Simulation summary

- trigonal Au2Hg2Pb3Sb4 (P-3m1): PET-OMAD-S (machine-learned potential) (remark: without LO-TO splitting) top zone-centre optical mode 113 cm^-1
- Cu2AlGaO4 (R-3m): HSE12s (remark: without LO-TO splitting) top zone-centre optical mode 824 cm^-1
- trigonal BaO9Sr2Ti3 (P-3m1): SevenNet-0 (machine-learned potential) (remark: without LO-TO splitting) top zone-centre optical mode 756 cm^-1
- rhombohedral Ag3As2Rb3 (R-3m): PET-OMat-S (machine-learned potential) (remark: without LO-TO splitting) top zone-centre optical mode 218 cm^-1